Simulation summary

monoclinic HfO2 (P21/c), interstitial Mo, charge +1, spin 1/2, about C1 symmetry, nucleus: O with 3 Hf at 2.12 to 2.21 Å and 1 Mo at 2.15 Å, 2.15 Å from the atom with the most spin by HSE06 → smallest-magnitude principal value of the ¹⁷O hyperfine tensor 2.11 MHz, ¹⁷O HFC principal value Aii (second largest in magnitude) 4.22 MHz, largest-magnitude principal value of the ¹⁷O hyperfine tensor -6.80 MHz, core-polarization contribution to the ¹⁷O isotropic hyperfine coupling constant 1.21 MHz
InAs (F-43m) with a substitutional magnesium concentration of 1.1×10²¹ cm⁻³ (6.25% of the indium sublattice), periodically arranged neutral impurities, cell dimensions from r2SCAN+rVV10 for the undoped crystal, no spin-orbit interaction by HSE06 on r²SCAN geometries (remark: this method missed its lab check) → theoretical carrier-induced bandgap shift at matched hole density (undoped host, uniform neutralising background) -0.011 eV, upward shift of the absorption onset energy (pristine host, same hole density, uniform neutralising background) 0.585 eV, m*_opt (undoped host + jellium, same hole concentration) 0.478 mₑ, unscreened plasmon energy of the undoped host at matched hole density in a homogeneous neutralizing background 1.79 eV
loss of one H atom from adsorbed CNH2 to the Mo(110) surface, leaving CNH* and H* by harmonic transition-state theory on r²SCAN+rVV10//rev-vdW-DF2 (remark: the same calculation in rev-vdW-DF2 missed its lab check on barriers) → 200 °C forward rate constant, log10(k/s⁻¹) 3.3, 300 °C forward rate constant, log10(k/s⁻¹) 5.0, 400 °C forward rate constant, log10(k/s⁻¹) 6.3, log10 of the backward rate constant in site⁻¹ s⁻¹ at 300 °C and unit coverages -3.1
the gas-phase dissociative ionization e⁻ + MoF5(NHMe) → MoF5 + NHMe⁺ (rearranged) + 2 e⁻ by B2GP-PLYP-D3(BJ)//ωB97X-D3(BJ) (remark: not checked against measurements) → thermochemical reaction threshold ΔE(0 K) 8.38 eV
densified amorphous SiO2, one CO2 molecule, at one cell's bottleneck, in a ring of 10 Si and 10 O atoms, centred 1.97 Å from the nearest atom of the undisturbed glass, closest contact O to O 2.47 Å by r²SCAN+rVV10 (remark: the glass is a bond-switching model) → jump length across the barrier 1.5 Å, maximum net displacement of a glass atom in the jump over the barrier 0.6 Å, single-hop migration barrier from the shallower site (coarser settings) 0.22 eV, ETS − E(deeper site) for that single hop at coarser settings 0.45 eV
pristine monoclinic ZrO2(-111), reacted HCl (split into Cl (on Zr) and H (on O)), adsorbed at an areal density of 0.75/nm² by r²SCAN on r²SCAN+rVV10 geometries (remark: other products may be lower) → ΔE_vac (adsorbate-covered minus adsorbate-free surface) 0.11 eV
Si dangling bond (backed by three O) with added NH2 near the interface of SiO2 on Si(001), a-SiO2 side of interface 1, d = 3.1 Å by r2SCAN (remark: one site in one model; the site was built around H, so may be tight; a lower structure may be missing; not checked against measurements) → Eb (positive if bound) relative to an isolated NH2 radical at fixed charge 0 5.25 eV, binding energy (positive if bound) relative to a free NH2 radical (Fermi level at the VBM of Si) 5.25 eV, binding energy (positive if bound) relative to a free NH2 radical (Fermi level at mid-gap of Si) 5.25 eV, binding energy (positive if bound) relative to a free NH2 radical (Fermi level at the CBM of Si) 5.25 eV
free pair of neutral boron and cobalt atoms, lowest-lying state found, measured from the free-atom dissociation limit by scalar-relativistic Hartree-Fock (remark: not checked against measurements) → E_int at R = 0.8 Å 52.77 eV, E_int at R = 0.9 Å 31.12 eV, E_int at R = 1 Å 19.10 eV, E_int at R = 1.1 Å 12.28 eV, E_int at R = 1.2 Å 8.152 eV, E_int at R = 1.3 Å 5.448 eV